Crystal, Symmetry, Case, Functional, Remark, Result
RuSeTe, P213, "(001) surface, 12.3-Å-thick slab", LAK, -, electron affinity (EA) 4.08 eV
AuAgIn, I4mm, -, HISS+SOC, -, calculated electronic band gap 0.00 eV
Sc3Pd2Zn3, P-62m, "neutral Zn interstitial, 24-atom cell", r2SCAN, -, maximum host-atom displacement 0.274 angstrom
In3GaAl2N6, C2, -, PET-OMat-S+D3(BJ) (machine-learned potential), without LO-TO splitting, top zone-centre optical mode 689 cm-1
benitoite-type BaSi4O9, -, "manganese-for-silicon substitution (6-fold site), 1-in-8 replacement", r2SCAN+rVV10, -, cell spin magnetic moment 3 μ_B; largest single-site spin moment (m_max) 2.608 μ_B
Sc2HfIr2, P-3m1, "(11-20) surface, 4.5 Å film", r2SCAN+SOC, -, work function Φ 3.56 eV
AgCu6, R-3, "(11-20) surface, 6.8-Å-thick slab", TM, doubtful: it includes the strain energy of another functional's geometry, specific surface energy 2.00 J m⁻²
ZrRhPdAu, Pmmm, "neutral palladium vacancy, relative to the pure elements, supercell of 32 atoms", HSE06, doubtful: it includes the strain energy of another functional's geometry, E_f 2.47 eV
Ru2PtAg, Cm, "neutral platinum antisite on the silver site, 36-atom supercell", PBEsol, -, N(E) within ~0.4 eV of EF 0.889 states/eV per atom
ThIn2PbTe4, P2/m, "I substituting for Te (next to 3 In, 2 Pb and 1 Th), 1 in 16", r2SCAN, -, length of lattice vector a 8.004 angstrom; b-axis length 4.540 angstrom; lattice parameter c 8.419 angstrom; average distance from the dopant site to its 6 nearest neighbors 3.513 angstrom; relative change in volume per atom 0.465 %
BaRuIrAs2, I-4m2, "(100) surface, 6.1-Å-thick slab", r2SCAN, -, mean nearest-neighbor separation 2.593 angstrom; height difference between the highest and lowest nuclei in the film 4.558 angstrom; shortest interatomic distance d_min 2.356 angstrom
La2Rh2Zn, -, "(001) thin film, film thickness ~12 Å, plane indexed on the ordered lattice, Pt replacing the outermost Rh atoms", optPBE-vdW, -, N(E) within ~0.2 eV of EF 0.766 states/eV per atom